Computed values

We ran PBE0-D3(BJ)//ωB97X-D3(BJ) on MoCl4⁻ formation by electron attachment to gas-phase MoCl5 with loss of a neutral chlorine atom (remark: not checked against measurements) and found that its thermodynamic energy threshold E_thr at 0 K is -0.84 eV.

When YRuSi in Pnma, no. 62 (after r2SCAN structural relaxation, unit cell with b < a < c) is calculated with LAK, the ρ₀λ product along a (constant mean free path approximation) is 30.8 ×10⁻¹⁶ Ω m², the ρλ along the b axis at constant λ is 12.0 ×10⁻¹⁶ Ω m², the ρ₀λ product along c (constant mean free path approximation) is 16.9 ×10⁻¹⁶ Ω m² and the ρ_0λ from the directionally averaged conductivity in the constant-mean-free-path approximation is 17.2 ×10⁻¹⁶ Ω m².

We ran HSE06 + transition-state theory with a kT/h prefactor on a vacant O site near the boundary between HfO2/SiO2 and a Si0.75Ge0.25(001) layer constrained to the in-plane Si lattice constant (2.6 Å into the amorphous SiO2 from interface 1, the upper (001) face of Si0.75Ge0.25 against SiO2, total charge +1, reaction: among the atoms of Si-H-Si, a step that breaks Si-H and forms O-H) (remark: one path at one site in one model; a more direct path may be much lower; not checked against measurements) and found that its order of magnitude, log10(k/s⁻¹), of the forward rate with zero-point vibrational energy correction at 125 °C is -18.4, its order of magnitude, log10(k/s⁻¹), of the forward rate with zero-point vibrational energy correction at 400 °C is -5.4, its base-10 logarithm of the reverse rate constant (s⁻¹) including zero-point energy at 125 °C is -2.9 and its base-10 logarithm of the reverse rate constant (s⁻¹) including zero-point energy at 400 °C is 3.8.

We ran r²SCAN + a Boltzmann size-effect model on Al8Mo3 in C2/m, no. 12 ((001) single crystal, in-plane transport perpendicular to [010], fully diffuse surface scattering (p = 0)) (remark: not checked against measurements; its bulk resistivity comes from a calculation that missed its lab check; it has a gap in HSE06, so may be no metal) and found that its thin-film resistivity at 295 K and 5 nm thickness is 633 micro-ohm cm, its thin-film resistivity at 295 K and 10 nm thickness is 438 micro-ohm cm and its thin-film resistivity at 295 K and 20 nm thickness is 323 micro-ohm cm.

We ran DFT-PBEsol on the band of the antisymmetric C-H stretch of CH3 bonded to N (the 3rd highest in wavenumber of 3 such; 4 modes per cell) at the reacting site after the step N-H* + HfCp(NMe2)3 → N-Hf(C5H5)(NMe2)2* + HNMe2 on β-Si3N4(0001) with 6.0 NH2/nm² and 6.0 NH/nm² (1.5 nm² surface cell) (remark: not checked against measurements; the product may have lower forms) and found that its infrared intensity I_⊥ (per cell, field perpendicular to the surface plane) is 23 km/mol.

We ran PBEsol ΔSCF on r²SCAN+rVV10 geometries on a Si atom (in C6H16NSi; bonded to 2 H and N, and to O of the surface) of reacted SiH3(NiPr2) (split into C6H16NSi (on O) and H (on Hf)) on bare m-HfO2(-111) surface (surface coverage 0.76 nm⁻²) (remark: not checked against measurements; other products may be lower) and found that its Si 2p3/2 XPS chemical shift vs. the Si atom bonded to 3 H and N in the free SiH3(NiPr2) molecule is 0.13 eV.

When Ni2ZrAl in Fm-3m, no. 225 is calculated with DFT-r2SCAN (remark: not checked against measurements; the lattice has imaginary phonons at 295 K in one or more functionals), the PDOS_Ni-d(E_F)/ΣPDOS(E_F) is 52 %.

When the gas-phase ligand exchange ScCp2Cl + AlH3 → ScHCp2 + AlH2Cl is calculated with r²SCAN-D4//ωB97X-D3(BJ) (remark: not checked against measurements), the heat of reaction ΔH at 298 K is 54.5 kJ/mol.

When the gas-phase reaction Y(iBu)Cl2 → YCl2 + iBu is calculated with ωB97M(2)//PBE0-D3(BJ) (remark: not checked against measurements), the bond strength as the dissociation enthalpy at T = 298 K is 280.0 kJ/mol.

When a supported Al_3 cluster on bare α-Al2O3(0001) (not reacted with the substrate) is calculated with r²SCAN+rVV10 (remark: this method missed its lab check; the flat form isn't level), the energy of the heaped or upright form less the flat-lying form is -0.59 eV.

When a Zn atom (neighbours O at 1.82, 1.87 and 1.99 Å; nearest metal Zn at 2.90 Å; 2.66 Å from the defect) at interstitial H (charge +1; as a hydroxyl; nearest metals Zn at 2.3 Å, In at 2.6 Å, Ga at 2.6 Å, Zn at 2.7 Å and In at 3.0 Å) in amorphous InGaZnO4 generated with a cooling rate of 270 K/ps is calculated with LAK ΔSCF on r²SCAN geometries (remark: not checked against measurements; a learned potential made the glass; without the cell's charged background, about 0.2 eV higher per unit of positive charge), the zinc 2p core-level binding energy minus its mean value in the film without defects is 0.50 eV.

We ran r²SCAN+rVV10//rev-vdW-DF2 on the H-transfer step from adsorbed CH3CHC to the Ni(111) surface, CH3CHC* → CH2CHC* + H* (remark: not checked against measurements) and found that its surface reaction energy ΔE, each adsorbate in its own cell is 0.22 eV.